Q: What does HSE06 give for a neutral Fe vacancy (site 1 of 3) in Sr4RuFe3O12 in P4/mmm (40-atom cell) (remark: doubtful: the cells may be in different spin or electronic states, so their differences needn't come from the stated change)?
A: The mean density of states in a window of roughly ±0.4 eV centred on E_F is 0.141 states/eV per atom, the degree of spin polarisation around E_F is 50.27 % and the net spin magnetisation per cell is 24 Bohr magnetons.

Task: estimate the GFN1-xTB (tight binding) result for a neutral germanium-site vacancy (VGe) (site 1 of 5) in SnGe9 in I-4m2 (30-atom cell).
Answer: mean density of states in a window of roughly ±0.4 eV centred on E_F 0.291 states/eV per atom

Q: What does r2SCAN+SOC give for Al3NiSr3Ge2 in P31m?
A: The mean density of states in a window of roughly ±0.4 eV centred on E_F is 0.422 states/eV per atom.

Task: estimate the GAM result for a silicon atom occupying a bismuth lattice site (SiBi) in Bi2AgPt in P-3m1 (1 in 18).
Answer: mean density of states in a window of roughly ±0.4 eV centred on E_F 0.359 states/eV per atom

Task: estimate the r2SCAN+rVV10 result for a fluorine atom occupying an oxygen lattice site (FO) in rhombohedral double perovskite IrLaBa2O6 (1 in 18).
Answer: mean density of states in a window of roughly ±0.4 eV centred on E_F 0.291 states/eV per atom, degree of spin polarisation around E_F -85.78 %, net spin magnetisation per cell 5 Bohr magnetons and maximum atom-resolved spin moment 0.942 Bohr magnetons

Task: estimate the PBEsol result for a sulfur atom occupying a boron lattice site (SB) (next to 2 B) in RhW3B3 in Cmcm (1 in 18).
Answer: mean density of states in a window of roughly ±0.4 eV centred on E_F 0.395 states/eV per atom

Q: What does r2SCAN+rVV10 give for Zn2Rh4Sc2B in I4/mmm?
A: The mean density of states in a window of roughly ±0.4 eV centred on E_F is 0.341 states/eV per atom.

Q: What does HSE06 give for Y3Ca5S8 in R-3m?
A: The mean density of states in a window of roughly ±0.4 eV centred on E_F is 0.232 states/eV per atom.

Q: What does OFR2 give for Cd2Pd3Ag3 in Fmmm?
A: The mean density of states in a window of roughly ±0.4 eV centred on E_F is 0.257 states/eV per atom.

Task: estimate the PBEsol result for a tin atom occupying a molybdenum lattice site (SnMo) in Al5Mo in C2/c (1 in 6).
Answer: mean density of states in a window of roughly ±0.4 eV centred on E_F 0.369 states/eV per atom

Q: What does HSE12s give for Al2CuSe4 in P-42m?
A: The mean density of states in a window of roughly ±0.4 eV centred on E_F is 0.413 states/eV per atom.

Q: What does AM05 give for Sn substituting for Al in Y3Ni6Al2 in Im-3m (1 in 8)?
A: The mean density of states in a window of roughly ±0.4 eV centred on E_F is 0.688 states/eV per atom.

Q: What does HSE06 give for CoIrTa4 in P4/mcc?
A: The mean density of states in a window of roughly ±0.4 eV centred on E_F is 0.651 states/eV per atom.

Task: estimate the PBEsol result for a copper atom occupying a palladium lattice site (CuPd) in InPd3 in Pm-3m (1 in 24).
Answer: mean density of states in a window of roughly ±0.4 eV centred on E_F 0.705 states/eV per atom

Q: What does HSE06 give for InAg3 in P6_3/mmc (remark: doubtful)?
A: The mean density of states in a window of roughly ±0.4 eV centred on E_F is 0.284 states/eV per atom.

Q: What does optPBE-vdW give for Cd substituting for Zn (site 1 of 3) in Ca2Au3Zn4Al in C222 (1 in 12)?
A: The mean density of states in a window of roughly ±0.4 eV centred on E_F is 0.440 states/eV per atom.